First-principles data

## bare (111)-oriented copper surface, N atom (bonded to H, C and Si, and to Cu of the surface) of intact adsorbed SiH2(NHtBu)2, adsorbate coverage of 0.67 per nm²
r²SCAN ΔSCF on r²SCAN+rVV10 geometries results
remark: its lab check passed, but had no case like this
N 1s binding energy (referenced to the Fermi level, calibrated to one measured line): 398.53 eV

## amorphous In-Ga-Zn oxide (In:Ga:Zn = 5:1:6), O atom (bonded to 2 In and 2 Zn; 3.89 Å from the defect) at an O vacancy with one H 3.3 Å away (charge -1; as H on metal; the missing O was bonded to 2 In and 2 Zn; the metals nearest to the vacant site are In at 1.6 Å, Zn at 1.8 Å, Zn at 2.0 Å, Zn at 2.3 Å and Zn at 3.6 Å)
HSE06 on r²SCAN geometries results
remark: such values missed their lab check; a learned potential made the glass; it may ionize in a larger cell; metals trap two of the electrons, and in HSE06 such forms are almost never as stable as charge +1
oxygen-17 quadrupolar coupling C_Q: -2.27 MHz

## F2 Mg1 (space group P4<sub>2</sub>/mnm), rutile type, shear system (001)[010], other stress components held at zero
HSE06 on r²SCAN geometries results
remark: on a coarse k-mesh that may miss the band edges
E<sub>g</sub> at the highest stress reached with r2SCAN: 8.08 eV

## Si(110) with a monolayer of H (one on each outermost Si atom), etch step (*Si)(*SiH)2SiH → the surface without it + SiH2(g) (SiH2 leaving, with its neighbour's H), simulation cell of 1.25 nm²
rev-vdW-DF2//r²SCAN+rVV10 results
remark: r2SCAN+rVV10 missed its lab check on barriers; a spin crossing wasn't calculated; a structure isn't fully relaxed; for the first to leave a perfect terrace; the products lie above the transition state; the saddle covers only part of the step
activation barrier: 2.87 eV